Formula  System  Theory  Remark  Result
wurtzite Al0.67Sc0.33N with La on 16.7% of the cation sites  (0001) film at -3% biaxial strain, one quasi-random Al24Sc16La8N48 cell, single domain  LDA  not checked against measurements  piezoelectric stress coefficient e33 1.74 C/m2; piezoelectric stress coefficient e31 -0.92 C/m2; piezoelectric stress coefficient e15 -0.92 C/m2; substrate-clamped piezoelectric coefficient (e31,f) -1.87 C/m2
polar orthorhombic (Pca21) Hf0.75Zr0.25O2  stress-free, one quasi-random Hf24Zr8O64 cell, single domain, axis 1 the long one and 3 along the polarization as counted from fluorite  LDA  not checked against measurements  piezoelectric stress coefficient e33 -1.54 C/m2; piezoelectric stress coefficient e31 -1.25 C/m2; piezoelectric stress coefficient e32 -1.44 C/m2; piezoelectric stress coefficient e15 -0.17 C/m2; piezoelectric stress coefficient e24 0.73 C/m2
polar orthorhombic (Pca21) ZrO2 with Ge on 6.25% of the cation sites  (001) film at +1% biaxial strain, one quasi-random Zr30Ge2O64 cell, single domain, axis 1 the long one and 3 along the polarization as counted from fluorite  LDA  not checked against measurements  piezoelectric stress coefficient e33 -2.16 C/m2; piezoelectric stress coefficient e31 -2.13 C/m2; piezoelectric stress coefficient e32 -2.06 C/m2; piezoelectric stress coefficient e15 -0.36 C/m2; piezoelectric stress coefficient e24 0.92 C/m2
Al- and Nb-codoped o-ZrO2 (Pca2₁), Al at 12.5% and Nb at 12.5% of the cation sublattice  stress-free, one quasi-random Zr24Al4Nb4O64 cell, single domain, axis 1 the long one and 3 along the polarization as counted from fluorite  r2SCAN+rVV10  not checked against measurements  piezoelectric stress coefficient e33 -1.83 C/m2; piezoelectric stress coefficient e31 -3.05 C/m2; piezoelectric stress coefficient e32 -2.24 C/m2; piezoelectric stress coefficient e15 -0.51 C/m2; piezoelectric stress coefficient e24 0.78 C/m2
Zn-Hf co-doped wurtzite GaN with 8.33% Zn and 8.33% Hf on the cation sites  (0001) film at 0% biaxial strain, one quasi-random Ga40Zn4Hf4N48 cell, single domain  r2SCAN  not checked against measurements  piezoelectric stress coefficient e33 1.11 C/m2; piezoelectric stress coefficient e31 -0.47 C/m2; piezoelectric stress coefficient e15 -0.26 C/m2; substrate-clamped piezoelectric coefficient (e31,f) -0.82 C/m2
wurtzite-structure Al0.75Sc0.25N with 16.7% of its cation sites occupied by Y  (0001) film at +2% biaxial strain, one quasi-random Al28Sc12Y8N48 cell, single domain  r2SCAN+rVV10  not checked against measurements  piezoelectric stress coefficient e33 3.08 C/m2; piezoelectric stress coefficient e31 -0.71 C/m2; piezoelectric stress coefficient e15 -0.17 C/m2; substrate-clamped piezoelectric coefficient (e31,f) -2.98 C/m2
polar o-phase of ZrO2 (Pca2_1) with Si substituting 3.12% of the cations and 1.56% of the O sites left vacant without charge compensation  stress-free, one quasi-random Zr31SiO63 cell, single domain, axis 1 the long one and 3 along the polarization as counted from fluorite  LDA  not checked against measurements  piezoelectric stress coefficient e33 -1.96 C/m2; piezoelectric stress coefficient e31 -1.06 C/m2; piezoelectric stress coefficient e32 -1.52 C/m2; piezoelectric stress coefficient e15 -0.17 C/m2; piezoelectric stress coefficient e24 0.89 C/m2
wurtzite Zn0.67Mg0.33O doped with Sn (4.17% of cation sites), charge-compensated by cation vacancies (4.17% of cation sites)  stress-free, one quasi-random Zn28Mg16Sn2O48 cell, single domain  r2SCAN  not checked against measurements; functionals disagree widely  piezoelectric stress coefficient e33 2.12 C/m2